Calculated properties

r2SCAN ΔSCF on r2SCAN+rVV10 geometries run on bare anatase TiO2(101), N atom (in C8H24N4Ta; bonded to 2 C and Ta) of the adsorbed product of the step Ta(NMe2)5 → Ta(NMe2)4* + NMe2*, coverage 0.86 per nm² (remark: not checked against measurements; the product may have lower forms) finished: ΔBE(N 1s) referenced to N with 2 C neighbors and one Ta neighbor in gaseous Ta(NMe2)5, 5-atom average = 1.05 eV, ΔBE_initial(N 1s) vs. N bonded to 2 C and Ta in gas-phase Ta(NMe2)5, 5-atom mean = 2.25 eV, screening part of the nitrogen 1s chemical shift, ref. N bound to 2 C and Ta in gaseous PDMAT, averaged over 5 such atoms = -1.20 eV
PBEsol run on monoclinic HfO2(001) surface after amination, with 3.8 bridging NH2 per nm² and 3.8 bridging OH per nm², band of the symmetric Si-C stretch of CH3 bonded to Si (one mode per cell) at the reacting site after the step N-H* + SiMe3(NMe2) → N-SiMe3* + HNMe2, 1.1 nm² cell (remark: not checked against measurements; the product may have lower forms) finished: per-cell infrared absorption intensity for light polarized normal to the surface = 0.0 km/mol
r2SCAN on r2SCAN+rVV10 geometries run on free-standing ZrO2 slab (parent phase: monoclinic P21/c, orientation: (111), cation layers: 6), bare, doped with 2 Gd for Zr and 1 O vacancy per 49 Å² cell, dopants in the outermost cation layer (remark: not checked against measurements) finished: dopant formation energy with bixbyite Gd2O3 as source and monoclinic ZrO2 as sink = -0.305 eV per Gd, change in E_vac(dopant side) − E_vac(far side) due to doping = -0.28 eV
PBEsol run on H-terminated diamond(111) (one H per surface C atom), band of the rock of CH3 bonded to N (mixed with the antisymmetric N-C stretch of CH3 bonded to N; the 3rd highest in wavenumber of 4 such; 6 modes per cell) at the reacting site after the step C-H* + Hf(NMe2)4 → C-Hf(NMe2)3* + HNMe2, 0.9 nm² cell (remark: not checked against measurements; the product may have lower forms; rough, from few k-points) finished: sum of the two in-plane components of the infrared intensity per cell = 11 km/mol
transition-state theory on r2SCAN+rVV10 run on single chromium adatom at the B-type step edge, with its triangular microfacet, on silver (111) (remark: this method missed its lab check on barriers) finished: rate constant k(25 °C) per path for hops along the step's lower edge = 1.1e+08 s⁻¹, rate constant k(100 °C) per path for hops along the step's lower edge = 8.1e+08 s⁻¹, rate constant k(250 °C) per path for hops along the step's lower edge = 7.6e+09 s⁻¹, rate constant k(400 °C) per path for hops along the step's lower edge = 2.6e+10 s⁻¹
harmonic transition-state theory on RPBE//rev-vdW-DF2 run on SiFN(CH3)2* → N(CH3)2* + SiF* on Si-terminated Mo5Si3(110) finished: log₁₀ of the forward rate constant k_f (s⁻¹) at 200 °C = 0.0, log₁₀ of the forward rate constant k_f (s⁻¹) at 300 °C = 2.0, log₁₀ of the forward rate constant k_f (s⁻¹) at 400 °C = 3.5, log10 of the site-normalized backward rate constant in s⁻¹ at unit coverages, 300 °C = 3.6
r2SCAN with half a core hole run on amorphous In-Ga-Zn oxide (In:Ga:Zn = 1:3:6), O atom (neighbours Ga at 1.89 Å (which has 4 O), Zn at 2.00 Å (4 O), In at 2.15 Å (5 O), Zn at 2.16 Å (3 O); 2.4 Å from the defect) at an O vacancy (charge 0; the missing O was bonded to 1 Ga and 3 Zn; nearest metals Zn at 1.5 Å, Ga at 2.2 Å, Zn at 2.4 Å, Zn at 2.6 Å and Ga at 3.1 Å), 1 eV broadening, energy scale calibrated to ZnO's measured peak (remark: not checked against measurements; a learned potential made the glass; it may ionize in a larger cell) finished: O K-edge absorption cross section at the 1st of 3 peaks = 1.15 Mb, O K-edge XANES peak height (absolute cross section, 2nd of 3 peaks) = 1.07 Mb, maximum cross-section of the 3rd of 3 peaks in the O K-edge absorption spectrum = 0.63 Mb
r2SCAN run on amorphous In-Ga-Zn oxide (In:Ga:Zn = 3:2:1), O atom (bonded to 2 In and 1 Ga; 3.87 Å from the defect) at an O vacancy (charge 0; the missing O was bonded to 1 In and 2 Ga; nearest metals Ga at 1.5 Å, In at 1.9 Å, Ga at 2.2 Å, Ga at 3.4 Å and Ga at 3.5 Å) (remark: not checked against measurements; a learned potential made the glass; with the core hole its sign may differ) finished: O 1s BE shift (initial state only) vs. mean O BE of the defect-free film = -0.49 eV, defect-induced initial-state shift in the O 1s binding energy of the same atom = -0.01 eV
HSE06-D3(BJ)//r2SCAN+rVV10 run on α-Al2O3(0001) slab with a fluorinated surface holding 10.2 F per nm², reaction Al* + 3 F* + CH3COOH(g) → Al vacancy + AlF2(CH3COO)(g) + HF(g) at a top Al atom (originally bonded to 3 F and 3 O), in a rebuilt form of the surface, 1.37 nm² cell (remark: r2SCAN+rVV10 missed its lab check on which materials etch; the surface has many rebuilt forms, and lower ones may exist) finished: ΔE_overall per atom removed = 4.06 eV
ωB97M-V/SMD//B3LYP-D4 run on aluminum silicate model compound SiF3-OAl(OH)2(H2O) undergoing Si–O rupture through acidic hydrolysis with H3O⁺ in aqueous medium, 3 further explicit waters, etchant at 1 mol/L, associative path (remark: this method missed its lab check; includes the metal's uptake of water; the metal may hold too few waters; forms with a further bridge, which can be much lower, were left out) finished: G(product complex) − G(separated reactants) at 25 °C = -1.1 kJ mol⁻¹
PBEsol ΔSCF on r2SCAN geometries run on cubic CdTe, (V_Cd + H_i) complex, charge +1, atom: Cd with 3 Te at 2.75 to 2.77 Å, 5.1 Å from the defect (remark: such values missed their lab check, which had only other elements) finished: Cd 3d binding energy shift with respect to the pristine bulk = 0.61 eV
binary-encounter-Bethe (BEB) theory on G0W0 levels//ωB97X-D3(BJ) run on gaseous IrCl2(OH), name: dichloro(hydroxo)iridium (remark: not checked against measurements; a ground state's spin is unsure) finished: electron-impact total ionization cross section (TICS) at 10 eV = 0.203 Å², electron-impact total ionization cross section (TICS) at 12 eV = 0.901 Å², electron-impact total ionization cross section (TICS) at 15 eV = 2.74 Å², electron-impact total ionization cross section (TICS) at 20 eV = 6.28 Å², electron-impact total ionization cross section (TICS) at 30 eV = 10.9 Å², electron-impact total ionization cross section (TICS) at 50 eV = 14.6 Å²